Calculated properties

r²SCAN predicts that ReTc [P-6m2] has a states at Fermi level with spin-orbit coupling of 0.78 per eV per atom. r²SCAN predicts that Eu2ZnP2 [Cmc2_1] has a resistivity times mean free path along worst axis of 418 ×10⁻¹⁶ Ω m² and a spin polarisation of current of 96 %.